Computed values

rhombohedral Ga₂Al₂BP₅ (space group R3m), -4.5% uniaxial strain along [11-20], other dimensions held by GGA-PBE -> reciprocal of the direction-averaged inverse hole effective mass 0.297 m₀, strain energy E_s 20.31 meV atom⁻¹, longitudinal stress in uniaxial tension (+) or compression (−) -7.870 GPa
Ga5Al3N8 (space group Cm), +1.2% biaxial strain in the (001) plane by GGA-PBE -> reciprocal of the direction-averaged inverse hole effective mass 0.518 m₀, strain energy E_s 4.042 meV atom⁻¹, mean biaxial stress (tension positive) 4.796 GPa
tetragonal Ge₂ZrTiO₆ (space group P4/mmm) by LDA (remark: doubtful) -> reciprocal of the direction-averaged inverse hole effective mass 1.552 m₀
tetragonal MgTiSe₃ (magnesium titanium selenide) (space group P4mm) by LDA+U (remark: doubtful) -> reciprocal of the direction-averaged inverse hole effective mass 0.706 m₀
rhombohedral HfSn₃S₈ (hafnium tin sulfide) (space group R3̄m), +1.5% biaxial strain in the (0001) plane by r²SCAN (remark: doubtful) -> reciprocal of the direction-averaged inverse hole effective mass 0.981 m₀
orthorhombic Pb₂ZrHfO₆ (lead zirconium hafnium oxide) (space group Pmm2), -0.8% uniaxial strain along [001] by GGA-PBE (remark: doubtful) -> reciprocal of the direction-averaged inverse hole effective mass 0.613 m₀
tetragonal K₂HF (space group P4/mmm) by GGA-PBEsol -> reciprocal of the direction-averaged inverse hole effective mass 1.168 m₀
GeSnS₂Se₂, 2D form, -1.2% uniaxial strain along a shortest lattice vector by r²SCAN -> reciprocal of the direction-averaged inverse hole effective mass 0.422 m₀, strain energy E_s 1.345 meV atom⁻¹, uniaxial stress as force per unit width (positive for tension) -0.917 N/m
trigonal GeBi₄Te₇ (space group P3̄m1), at 3 GPa by AM05 -> reciprocal of the direction-averaged inverse hole effective mass 0.043 m₀
tetragonal AuReO₄ (gold rhenium oxide) (space group I4₁/a) by RPBE -> reciprocal of the direction-averaged inverse hole effective mass 2.191 m₀
SnSi2O6 (space group C2) by GLLB-SC (remark: doubtful) -> reciprocal of the direction-averaged inverse hole effective mass 3.707 m₀
PbO (lead oxide), 2D form, +1% biaxial strain in its plane by LDA -> reciprocal of the direction-averaged inverse hole effective mass 1.507 m₀
rhombohedral Sc₂SnHfO₆ (scandium tin hafnium oxide) (space group R3̄), at 3 GPa by rSCAN -> reciprocal of the direction-averaged inverse hole effective mass 1.609 m₀
wurtzite CdTe (space group P6₃mc), +2% biaxial strain in the (0001) plane by GGA-PBE -> reciprocal of the direction-averaged inverse hole effective mass 0.127 m₀, strain energy E_s 5.215 meV atom⁻¹, mean biaxial stress (tension positive) 1.257 GPa; vs measured: unstrained CdTe (F-43m): hole mass = 0.63 m_e
monoclinic SiGeN₂O (space group P2₁) by GLLB-SC (remark: doubtful) -> reciprocal of the direction-averaged inverse hole effective mass 1.880 m₀
tetragonal Bi₂OSeCl₂ (space group P4̄m2) by r2SCAN+D3(BJ) -> reciprocal of the direction-averaged inverse hole effective mass 0.659 m₀
K2NaAlF6 (space group Fm-3m), +2% biaxial strain in the (111) plane, other dimensions held by r²SCAN (remark: doubtful) -> reciprocal of the direction-averaged inverse hole effective mass 3.948 m₀
Pb₂SSe, 2D form, +0.5% biaxial strain in its plane by GGA-PBEsol (remark: doubtful) -> reciprocal of the direction-averaged inverse hole effective mass 0.170 m₀
orthorhombic CaI₂ (calcium iodide) (space group Pnnm) by LDA -> reciprocal of the direction-averaged inverse hole effective mass 0.586 m₀
orthorhombic Mg₅S₃SeTe (space group Imm2) by LDA (remark: doubtful) -> reciprocal of the direction-averaged inverse hole effective mass 0.610 m₀
Al2AsSb (space group F-43m) by LDA -> reciprocal of the direction-averaged inverse hole effective mass 0.167 m₀
Pb3GeO4 (space group Cm), at 3 GPa by vdW-DF-cx -> reciprocal of the direction-averaged inverse hole effective mass 0.520 m₀
monoclinic LiPSe₂ (space group Cc) by GGA-PBE -> reciprocal of the direction-averaged inverse hole effective mass 0.358 m₀
monoclinic LaTa₃O₉ (lanthanum tantalum oxide) (space group C2/m), +2% uniaxial strain along [010], other dimensions held by GGA-PBEsol (remark: doubtful) -> reciprocal of the direction-averaged inverse hole effective mass 1.624 m₀